| Compound | Space group | System | Functional | Remark | Near-Fermi-level density of states (DOS, window half-width ≈ 0.4 eV) [states/eV per atom] |
|---|---|---|---|---|---|
| GePb3C3Sn | Cm | - | PBE+D3 | - | 0.087 |
| VIr3 | Pm-3m | neutral Ir-on-V antisite, 32-atom cell | PBEsol | - | 0.735 |
| V6SnSb | Pm-3 | substitutional germanium impurity at the tin site, 1 in 4 | PBE | doubtful | 0.983 |
| 1T-PtSe2 | - | - | SCAN | doubtful: the average over energy may be far from the value at the Fermi level itself, and can even change the other way | 0.187 |
| Ag5Pb2O6 | P-31m | Cu substituting for Ag (3-fold site), 1 in 10 | PBEsol | - | 0.143 |
| TiW2NbO8 | Pmmm | - | PBE | - | 0.515 |
| ordered NbWS0.5Se3.5 | P3m1 | neutral selenium vacancy (site 4 of 7), 48-atom cell | r2SCAN | - | 0.309 |
| 6R-TaS2 | - | substitutional phosphorus impurity at the sulfur site (site 4 of 4), 1 in 16 | rVV10 | - | 0.531 |
| PtTe | R-3m | neutral tellurium on the platinum site, under +1% of biaxial strain in the (0001) plane, 28-atom cell | PBEsol | - | 0.464 |
| PbGe | F-43m | - | LDA | - | 0.109 |
| PtNiSi | F-43m | substitutional copper impurity at the platinum site, 1 in 8 | PBEsol | - | 0.476 |
| Nb2CIn MAX phase | P63/mmc | substitutional tungsten impurity at the niobium site, 1 in 16 | PBEsol | - | 0.443 |
| MoO3 | Pm-3m | - | PBEsol | doubtful | 0.193 |
| 1T-TiS2 | P-3m1 | neutral titanium vacancy, 27-atom cell | PBE+D3(BJ) | doubtful: the cell, or its vacuum, may be too small for this result | 0.141 |
| HfZrBr3Cl3 | P31m | Se substituting for Cl, 16.7% Se | PBE+D3(BJ) | - | 0.134 |
| B2 MgSc | Pm-3m | Pb substituting for Mg, 1 in 16 | r²SCAN+SOC | - | 0.956 |